Calculated properties

optB88-vdW//rev-vdW-DF2 gives the reaction AlH3(N(CH3)3)* → AlH2(N(CH3)3)* + H* on Ir(111) precovered with 3.1 acac per nm² (1.61 nm² cell, acac: acetylacetonate) (remark: the same calculation in rev-vdW-DF2 missed its lab check on clean surfaces' barriers; the layer has a lower arrangement that the search missed; the layer rearranges into a higher form than its reference, and a lower one may exist; the search may have missed a lower arrangement of the layer; any barrier to entering the layer is left out) a transition-state level on the energy profile, with the gas-phase reactant as zero of -3.04 eV. DFT-PBEsol predicts that the band of the rock of NH2 bonded to Si (mixed with the bend of NH bonded to two Si; the lower in wavenumber of 2 such; one mode per cell) at the reacting site before the step N-MoF5* + NH3 → N-MoF4(NH2)* + HF (earlier: MoF6 binds at N-H and loses F as HF; one surface proton had also moved) on β-Si₃N₄(0001) with 6.0 NH₂/nm² and 6.0 NH/nm² (1.5 nm² surface cell) (remark: not checked against measurements) has a per-cell infrared absorption intensity for light polarized normal to the surface of 1.0 km/mol. r²SCAN on HSE06 geometries gives C on the B site paired with Mg on the B site in c-boron nitride (charge +1, spin 1/2, about Cs symmetry, nucleus: B with 4 N at 1.52 to 1.57 Å, 1.52 Å from the atom with the most spin) a boron-11 quadrupole coupling constant (QCC) of 0.30 MHz and a Voronoi spin population of the atom of -0.005 electrons. r²SCAN on HSE06 geometries gives Sc on the Hf site paired with Si on the Hf site in HfO₂ (hafnium oxide) (Pca2₁) (charge -2, spin 1/2, about C1 symmetry, nucleus: O with 1 Si at 1.68 Å and 2 Hf at 2.17 to 2.22 Å, 1.68 Å from the atom with the most spin) (remark: the electron may be partly the host's own) a Voronoi spin population of the atom of 0.065 electrons. PBEsol (partly with r²SCAN force constants) + T-matrix and Boltzmann transport gives P on Se's site in zinc-blende ZnSe (F-43m) (charge -1, no free-carrier scattering, 1e20 defects/cm³) (remark: the same calculation in r2SCAN missed its lab check on dopants that give free carriers) a phonon thermal conductivity at 300 K with the defect's mass mismatch but unchanged force constants of 17.3 W/(m K). r²SCAN on HSE06 geometries predicts that Si on In's site next to a vacancy of P in zinc-blende InP (F-43m) (charge +1, spin 1/2, about Cs symmetry, nucleus: In with 4 P at 2.54 to 2.60 Å, 4.02 Å from the atom with the most spin) has a Voronoi spin population of the atom of 0.026 electrons. rev-vdW-DF2//r²SCAN+rVV10 gives the removal of one surface atom as LaF3(g) on restructured fluorinated hexagonal La₂O₃(0001) bearing F, with 0.8 O per nm² each replaced by 2 F (1.20 nm² supercell) (remark: not checked against measurements; an upper bound) an energy of removal at the most favourable site found, using surface ligands where any are needed of 5.78 eV. r²SCAN+rVV10 gives the reaction O-H* + Ti(NMe2)4 → O-Ti(NMe2)3* + HNMe2 (first ligand exchange) on GaN(0001), with OH on three in four of the top Ga atoms and H2O on the rest (1.05 nm² cell) (remark: not checked against measurements; the polar slab has an unscreened field) a precursor-state adsorption energy before reaction (negative = bound) of -0.80 eV. HSE06 on r²SCAN geometries predicts that an O atom (of a hydroxyl; neighbours Ga at 1.86 Å (which has 4 O), In at 2.32 Å (4 O); H at 0.989 Å; 0.99 Å from the defect) at interstitial H (charge -1; as a hydroxyl; nearest metals Ga at 2.4 Å, In at 2.6 Å, Ga at 2.7 Å, Ga at 2.9 Å and Ga at 2.9 Å) in amorphous In-Ga oxide (In:Ga = 1:5) (remark: such values missed their lab check; a learned potential made the glass; metals trap two of the electrons, and in HSE06 such forms are almost never as stable as charge +1) has a ¹⁷O quadrupolar coupling constant C_Q of 6.31 MHz and a η (EFG) of 0.67. B2GP-PLYP-D3(BJ)//ωB97X-D3(BJ) gives the gas-phase dissociative ionization e⁻ + ZrCp(NMe2) → ZrCp + NMe2⁺ (rearranged) + 2 e⁻ (remark: not checked against measurements; a ground state's spin is unsure) a reaction threshold energy from thermochemistry at 0 K of 9.75 eV. harmonic transition-state theory on rev-vdW-DF2 gives CH₃OH(ads) → CH₃O(ads) + H(ads) on MeCp-covered Ru(0001) (1.9 MeCp/nm²) (supercell area of 1.59 nm²) (remark: this method missed its lab check on clean surfaces' barriers; any barrier to entering the layer is left out) a log₁₀ of the reaction probability per gas-surface collision at 300 °C, without blocking by the layer of -2.2. DD-PBE0 on HSE06 geometries gives Ga on Hf's site next to N on O's site in HfZrO4 (Pc) (polar orthorhombic phase, Hf and Zr in alternate (001) planes, charge -1, spin 1/2, on the O site with 2 Hf and 1 Zr at a mean 2.11 Å, about C1 symmetry, nucleus: O with 2 Zr at 2.05 to 2.15 Å and 1 Hf at 2.13 Å, 2.86 Å from the atom with the most spin) (remark: this charge is never the stable one) a ¹⁷O A_iso of -8.25 MHz, an electron–nuclear dipolar coupling constant T for ¹⁷O (A∥ = A_iso + 2T) of -3.69 MHz, a ¹⁷O quadrupole coupling constant of 1.80 MHz and a Voronoi spin population of the atom of 0.021 electrons. DFT-PBEsol predicts that Zr diffusion along the coincidence interface of Cu(111) with Ta-terminated WC-type TaN(0001) (matched at 4:3 surface cells, rotated by 30°, TaN strained by -0.6% and -0.6%) (remark: the same calculation in r2SCAN missed its lab check; an idealized interface) has an energy of substitutional Zr relative to the lowest-energy Zr configuration there of 0.00 eV and an energy of the Zr_Cu–V_Cu pair relative to the most stable Zr state there of 0.15 eV. PBEsol (partly with r²SCAN force constants) + T-matrix predicts that a substitutional Ru impurity in diamond (carbon) (uncharged) (remark: not checked against measurements; from a small supercell, whose images affect the defect strongly) has a lowest resonant phonon-scattering frequency, sharp or broad, from the scattering phase shifts of 6.1 THz. r²SCAN+rVV10 gives a Ge(100)-(2×1) slab fully H-capped at the dimers, one H per dimer atom (1.28 nm² supercell) a valence-band maximum (VBM) of the upper half-slab on the absolute vacuum scale of -4.92 eV and a LUMO energy of the top half of the slab with respect to the vacuum level of -3.54 eV. ωB97M-V//r²SCAN+rVV10 predicts that the reaction Zr(OCH3)* + F* + CH3OH(g) → Zr(OCH3)2* + HF(g) at a top Zr atom (originally bonded to 6 F) on amorphous ZrF4 (1.39 nm² cell) (remark: not checked against measurements; one site of one small amorphous model) has an energy of reaction for ligand uptake of 0.22 eV. ωB97M-V/C-PCM//B3LYP-D4 gives the GaCl₂(H₂O)-NH₂ + Br₂ reaction in water (Ga–N bond oxidation, cluster model of GaN) (3 additional explicit water molecules, 1 M etchant, stepwise oxidation) (remark: this method missed its lab check; a lower path may exist; rough, as its top isn't a saddle; the metal has fewer neighbors than in many solids, so may react far more easily than its film; the metal may hold too few waters; ωB97M-V's barriers on metals are below measured ones) an effective activation Gibbs energy at 25 °C (maximum rise above the lowest preceding minimum, reactants included) of 83.7 kJ mol⁻¹ and a base-10 logarithm of the per-bond Eyring rate in s⁻¹ at 25 °C and an etchant concentration of 1 mol L⁻¹ of -1.9. r²SCAN+rVV10 on r²SCAN geometries gives an extra Zn atom in amorphous SiBCN with 8% H (mean over cells' lowest sites) (remark: not checked against measurements; the glass is a bond-switching model; the guest binds to a flaw of the glass in some cells; charge or spin leaves the guest in some cells; a charge between them is left out, as it didn't stay on the guest) a (2+/0) CTL above the VBM of 0.18 eV. ωB97M-V//ωB97X-D3(BJ) predicts that the gas-phase reaction MoCp2 + Si(NH2)(OSiH3)3 → MoH(NHSi(OSiH3)3)Cp2 (second reactant: a molecular model of an amino group on oxide; surface modeled: silicon oxynitride) (remark: not checked against measurements) has a ΔH‡ (298 K, singlet path, vs. separated reactants) of 40.7 kJ mol⁻¹. PBE0-D3(BJ) on r²SCAN+rVV10 geometries gives the reaction Si-O + HBr → Si-Br + H-O of one molecule with one Si-O bond in amorphous Si₄₀O₇₀ (SiOₓ, x = 1.75) (for the bond with the lowest-lying transition state identified) (remark: barely checked against measurements; the glass is a bond-switching model; probably about 0.2 eV too low, to judge by coupled cluster on molecules) a barrier to reaction from the molecule's energetically most favourable state beside the bond of 0.46 eV. TASK predicts that an O vacancy with added 2 H near the interface of Al2SiO5 on GaN(0001) (0.8 Å into the amorphous Al2SiO5 from interface 1, the Ga face, (0001), of GaN against Al2SiO5) (remark: one site in one model; the passivant doesn't stay bonded at the defect; its depth differs with its charge; the same calculation in HSE06 missed its lab check) has a (+4/+2) charge transition level above the VBM of GaN of 0.39 eV. optB88-vdW//rev-vdW-DF2 predicts that the reaction Zn(iPr-amd)(C2H5)* → Zn(iPr-amd)* + C2H5* on Co(0001) (iPr-amd: N,N'-diisopropylacetamidinate) (remark: this method puts whole depositions too far uphill) has an energy change of the surface reaction, each species adsorbed on its own of -0.04 eV. PBEsol ΔSCF on r²SCAN geometries predicts that Cl on the O site paired with Ge on the Zr site in monoclinic zirconia (P2₁/c) (charge -1, on the O site with 3 Zr at 2.05 to 2.16 Å, atom: Zr with 6 O at 2.07 to 2.22 Å and 1 Cl at 2.40 Å, 2.4 Å from the defect) (remark: such values missed their lab check, which had only other elements; less sure, as charge may have moved towards the hole) has a change in zirconium 3d binding energy from its perfect-crystal value of -0.44 eV. hybrid DFT (HSE06) gives N-on-O substitutional defect near the amorphous SiO₂/amorphous InGaZnO₄ heterointerface (1.3 Å deep in a-InGaZnO₄, measured from interface 1) (remark: one site in one model; a metastable level; the glass itself may hold the carrier; includes a wider rearrangement of the stack; an unsure charge correction; its depth differs with its charge; this method missed its lab check) a defect level (+7/+6) above EV of a-InGaZnO₄ of 1.93 eV and a defect level (+4/+3) above EV of a-InGaZnO₄ of 1.70 eV.